Calculated properties

Compound  Space group  System  Functional  Remark  Result
SrAsP2  P-1  -  PET-OMAD-S (machine-learned potential)  -  V/N 22.8 Å³/atom
Fr3CuAg2Bi2  P-1  P-1 order with 33% unlike pairs  r²SCAN  doubtful: it includes the strain energy of another functional's geometry  energy per atom referenced to the C2/m-ordered phase with 67% unlike pairs -0.096 meV/atom
Ge4SeTe3  Pmc21  -  rev-vdW-DF2  -  E_f -0.13 eV per atom
double perovskite LiLa2RuO6  -  -1.2% biaxial strain in the (001) plane  r²SCAN  -  theoretical band gap 0.97 eV
C8H20AuF6N4P  C2/m  at 1 GPa  HSE06+D3  doubtful  harmonic mean of the directional hole effective masses 3.393 m_0
Ru4IrCo  P3m1  -0.8% uniaxial strain along [11-20]  LDA  -  average DOS within approximately ±0.2 eV of the Fermi level 0.900 states/eV per atom; spin polarization near EF -3.18 %; largest local magnetic moment (spin contribution) 1.095 μB
Zr2PtNi  Amm2  -  PBEsol  -  E_f -0.78 eV per atom
Mg2ZnHgSe4  Cm  +1% uniaxial strain along [100]  rSCAN  -  theoretical band gap 1.44 eV
TaAg8  I4/mmm  at 2 GPa  r²SCAN  -  ΔV/V0 -1.696 %
Pt5Zn3  Pbam  -  r²SCAN  -  incompressibility 212 GPa
TaSn2  P6222  -  SOGGA  -  average DOS within approximately ±0.2 eV of the Fermi level 0.506 states/eV per atom
RhIn2  I4/mcm  -  r2SCAN+rVV10  doubtful: it includes the strain energy of another functional's geometry  E_f -0.41 eV per atom